Computed values

According to r2SCAN, In2IrLa (Cmcm) has a formation energy of -0.7 eV per atom. At the r2SCAN+D4 level, PCl6 (I4/m) shows a formation energy of -0.6 eV per atom. According to HSE06, HfMnCsAsS2 (Cmcm) has a formation energy of -1.2 eV per atom. According to r2SCAN, Li2ZnS2 (R3m) (no spin) has a formation energy of -1.3 eV per atom. According to r2SCAN+rVV10, AcOCl (P4/nmm) has a formation energy of -3.6 eV per atom. At the r2SCAN+U level, AcCe3Te2F8 (P-6m2) shows a formation energy of -3.9 eV per atom. At the r2SCAN+rVV10 level, Sn3WO6 (C2/c) shows a formation energy of -1.8 eV per atom. At the r2SCAN level, Al2IrW (P4/nmm) shows a formation energy of -0.5 eV per atom. According to r2SCAN, Ba4Fe3HfO12 (Im-3) has a formation energy of -2.6 eV per atom. At the PBEsol level, Cr4KS8 (P-6m2) shows a formation energy of -0.8 eV per atom. At the r2SCAN+rVV10 level, BeF2 (I-4) (no spin) shows a formation energy of -3.5 eV per atom. In the lab, BeF2 (phase not stated) shows a formation enthalpy of -1026.8 kJ/mol (298 K). According to r2SCAN+rVV10, Sc2AgRbSe4 (Cmcm) has a formation energy of -1.5 eV per atom. According to r2SCAN, FeMn2LiC (P4/mmm) has a formation energy of 0.1 eV per atom. According to r2SCAN, GaIrEu2 (Amm2) has a formation energy of -0.6 eV per atom. At the r2SCAN level, Fe4Li3P4 (P4mm) shows a formation energy of -0.5 eV per atom. According to r2SCAN, CaAuSi (Imm2) has a formation energy of -0.7 eV per atom. At the r2SCAN+rVV10 level, CuBa2O4 (I4/mmm) shows a formation energy of -2.0 eV per atom. At the PBE level, Li14Si5 (R3m) shows a formation energy of -0.3 eV per atom. At the r2SCAN level, CsCu2IBr2 (Cmcm) shows a formation energy of -0.9 eV per atom. At the r2SCAN+rVV10 level, InTeCl (P21/c) shows a formation energy of -0.9 eV per atom. At the r2SCAN+rVV10 level, Li5PO (C2/m) shows a formation energy of -1.3 eV per atom. According to r2SCAN, ordered NaIn0.5Ga0.5Te2 (I-4) has a formation energy of -0.7 eV per atom. According to r2SCAN, CaSc2ON2 (I4/mmm) has a formation energy of -2.4 eV per atom. According to PBE, Rh3TaH (Pm-3m) has a formation energy of -0.5 eV per atom.